First-principles data

Hf<sub>4</sub>CrC<sub>2</sub>Te (P-6m2), on the lattice of Hf4AlC2Te by rMS-RPBEl => D(E) averaged from about 0.2 eV below to about 0.2 eV above E<sub>F</sub> 0.421 states/eV per atom, near-E<sub>F</sub> spin polarization -0.23 %, largest local spin magnetic moment μ<sub>spin</sub> 3.385 Bohr magnetons
Mg<sub>2</sub>CdSnSe<sub>4</sub> (Pmm2), on the lattice of Mg2PbSnSe4 by HSE06 hybrid DFT => D(E) averaged from about 0.2 eV below to about 0.2 eV above E<sub>F</sub> 0.040 states/eV per atom
Sc<sub>5</sub>SeS<sub>4</sub> (R-3m) by r2SCAN meta-GGA => D(E) averaged from about 0.2 eV below to about 0.2 eV above E<sub>F</sub> 0.562 states/eV per atom, G<sub>H</sub> 57.48 GPa, aggregate Young's modulus Y (VRH) 145.2 GPa, second-order elastic constant C<sub>11</sub> 175.1 GPa, second-order elastic constant C<sub>12</sub> 53.20 GPa, second-order elastic constant C<sub>13</sub> 77.24 GPa
TiNb<sub>4</sub> (I4/m), at 1.5 GPa by DFT (PBEsol) => D(E) averaged from about 0.2 eV below to about 0.2 eV above E<sub>F</sub> 1.560 states/eV per atom
La<sub>4</sub>GeAsTe<sub>2</sub> (P2/m), -1% biaxial strain in the (010) plane by HSE06 hybrid DFT => D(E) averaged from about 0.2 eV below to about 0.2 eV above E<sub>F</sub> 0.275 states/eV per atom, total energy per atom referenced to zero strain 2.418 meV atom⁻¹, average in-plane stress (σ<sub>xx</sub> + σ<sub>yy</sub>)/2 (tensile > 0) -1.241 GPa
LaCoGe (P4/nmm), -1.5% biaxial strain in the (001) plane by mBEEF => D(E) averaged from about 0.2 eV below to about 0.2 eV above E<sub>F</sub> 0.517 states/eV per atom, near-E<sub>F</sub> spin polarization 17.88 %, largest local spin magnetic moment μ<sub>spin</sub> 0.596 Bohr magnetons
CuInGe<sub>2</sub>O<sub>6</sub> (R3), on the lattice of CuInSi2O6 by DFT-LDA => D(E) averaged from about 0.2 eV below to about 0.2 eV above E<sub>F</sub> 0.377 states/eV per atom
PdSi (F-43m) by HSE06 hybrid DFT => D(E) averaged from about 0.2 eV below to about 0.2 eV above E<sub>F</sub> 0.369 states/eV per atom, average Fermi velocity 11.71 10⁵ m/s, ΔE (vs. Pnma phase) 617.9 meV atom⁻¹
Hf2CS MAX phase (P63/mmc), -2% biaxial strain in the (0001) plane by r2SCAN meta-GGA => D(E) averaged from about 0.2 eV below to about 0.2 eV above E<sub>F</sub> 0.161 states/eV per atom, total energy per atom referenced to zero strain 13.92 meV atom⁻¹, average in-plane stress (σ<sub>xx</sub> + σ<sub>yy</sub>)/2 (tensile > 0) -7.763 GPa
Hf3Ti2In3 (Immm), +2.4% shear strain between [001] and [100] by r2SCAN meta-GGA => D(E) averaged from about 0.2 eV below to about 0.2 eV above E<sub>F</sub> 0.738 states/eV per atom, total energy per atom referenced to zero strain 2.743 meV atom⁻¹, shear stress 1.800 GPa
HfMo<sub>3</sub>N<sub>4</sub> (C2/m) by vdW-DF-cx => D(E) averaged from about 0.2 eV below to about 0.2 eV above E<sub>F</sub> 0.355 states/eV per atom
Zr<sub>2</sub>Co<sub>2</sub>Ni (Immm) by TM => D(E) averaged from about 0.2 eV below to about 0.2 eV above E<sub>F</sub> 1.160 states/eV per atom